First-principles data

According to rev-vdW-DF2, Ru(cymene)(chd) adsorbed on Ru(0001) precovered with 5.0 H per nm² (1.59 nm² cell, chd: 1,3-cyclohexadiene, cymene: p-cymene) (remark: the search may have missed a lower arrangement of the layer) has a net Bader charge on the adsorbate of -0.07 e, a work function change on adsorption of -1.36 eV and a highest harmonic wavenumber of the adsorbate of 3082 cm-1. According to r²SCAN+rVV10, SiCl4 adsorbed on hydroxylated α-Al2O3(1-102), with 4.1 terminal OH and 4.1 bridging OH per nm² (coverage 0.82 per nm², intact) (remark: at best metastable, as a reacted form is lower in r2SCAN+rVV10) has a net Bader charge on the adsorbate of -0.03 e and a vacuum level shift on adsorption of 0.46 eV. According to r²SCAN+rVV10, MeCHO adsorbed on amorphous SiO2 with 4.1 OH per nm² (coverage 0.69 per nm², intact) (remark: one small patch, and a learned potential made the glass; the surface is metastable, as it has a lower form; at best metastable, as a reacted form is lower in r2SCAN+rVV10) has a net Bader charge on the adsorbate of 0.06 e and a vacuum level shift on adsorption of 0.17 eV. According to r²SCAN+rVV10, H2S at the mono-Cl-terminated Si(111) surface, one Cl per topmost Si (coverage 0.87 per nm², intact) has a net Bader charge on the adsorbate of 0.01 e and a vacuum level shift on adsorption of 0.31 eV. According to rev-vdW-DF2, CCCCHO on Mo(110) has a net Bader charge on the adsorbate of -2.22 e, a work function change on adsorption (one adsorbate per 1.12 nm²) of -0.09 eV and a highest harmonic wavenumber of the adsorbate of 3048 cm-1.